Formula  Space group  Case  Functional  Remark  Result
Hf2SSe2Te  P3m1  -  HSE12s  -  density of states within about 0.2 eV of the Fermi level 0.111 states/eV per atom
CsVS2  C2/c  on the lattice of CsVSe2  PBEsol+SOC  -  density of states within about 0.2 eV of the Fermi level 0.669 states/eV per atom; largest spin moment on one atom 0.696 μB; largest orbital moment on one atom, in size 0.005 μB
Au₂Cu  I4/mmm, No. 139  -  BEEF-vdW  -  density of states within about 0.2 eV of the Fermi level 0.296 states/eV per atom; mean Fermi velocity 10.71 10⁵ m/s; Drude plasma energy (mean over directions) 8.352 eV; Drude plasma energy (in the basal plane) 8.473 eV; Drude plasma energy (along c) 8.105 eV; resistivity times mean free path, ρλ (mean over directions) 8.625 10⁻¹⁶ Ω m²
GeSbTe₃  P2₁/m, No. 11  -  MVS  doubtful  density of states within about 0.2 eV of the Fermi level 0.476 states/eV per atom
ZrSnS2Te2  P3m1  -  HSE12s  -  density of states within about 0.2 eV of the Fermi level 0.105 states/eV per atom
TiAg2  P4/nmm  -  optB88-vdW  doubtful  density of states within about 0.2 eV of the Fermi level 0.492 states/eV per atom
GeSe₂  R3̄m, No. 166  -  LDA  -  density of states within about 0.2 eV of the Fermi level 0.563 states/eV per atom; mean Fermi velocity 4.220 10⁵ m/s
NbRu2Cu  P4/mmm  -  HSE06  -  density of states within about 0.2 eV of the Fermi level 0.620 states/eV per atom; mean Fermi velocity 4.754 10⁵ m/s
Rh2CuZn3  Cmmm  on the lattice of Rh2AgZn3  optB88-vdW  -  density of states within about 0.2 eV of the Fermi level 0.195 states/eV per atom
La₂Y₂PSbBi₂  P2/m, No. 10  +2.4% biaxial strain in the (100) plane  r2SCAN  -  density of states within about 0.2 eV of the Fermi level 0.113 states/eV per atom; energy relative to the unstrained cell 10.73 meV/atom; mean in-plane stress, positive in tension 2.229 GPa
TiAg₅  P4/mmm, No. 123  -  PBEsol  -  density of states within about 0.2 eV of the Fermi level 0.675 states/eV per atom; shear modulus (Hill average) 30.09 GPa; Young's modulus (Hill average) 83.40 GPa; elastic constant C11 151.1 GPa; elastic constant C12 96.80 GPa; elastic constant C13 114.1 GPa
Pt₂Pd₂Zn  Immm, No. 71  -  r²SCAN+D3(BJ)  -  density of states within about 0.2 eV of the Fermi level 0.933 states/eV per atom
Ti₂Co  I4/mmm, No. 139  -  LDA  -  density of states within about 0.2 eV of the Fermi level 0.908 states/eV per atom; mean Fermi velocity 2.667 10⁵ m/s; largest spin moment on one atom 0.000 μB
CoMoN₂  P6₃/mmc, No. 194  -  WC  -  density of states within about 0.2 eV of the Fermi level 0.699 states/eV per atom; spin polarisation near the Fermi level -76.97 %; largest spin moment on one atom 2.379 μB
CSi₃  P6̄m2, No. 187  -  LDA+SOC  -  density of states within about 0.2 eV of the Fermi level 0.164 states/eV per atom
AuIn2  Fm-3m  -1.6% uniaxial strain along [111]  r²SCAN+SOC  -  density of states within about 0.2 eV of the Fermi level 0.324 states/eV per atom; mean Fermi velocity 11.51 10⁵ m/s; energy relative to the unstrained cell 0.715 meV/atom; uniaxial stress, positive in tension -0.933 GPa